- clean Ru(0001), reaction Ru(tmm)(CO)3 → Ru(tmm)(CO)2* + CO* (Ru(tmm)(CO)3 = tricarbonyl(trimethylenemethane)ruthenium) at a full inhibitor layer of (tert-butyl)(dimethylamino)dimethylsilane (bound by SiMe2(tBu)(NMe2) → SiC8H20N* + ½ H2; 1.9 per nm²), cell footprint 1.57 nm²: r2SCAN+rVV10 (remark: the inhibitors move aside, over an unknown barrier) QTAIM charge of the reacting C atom at the transition state 0.70 e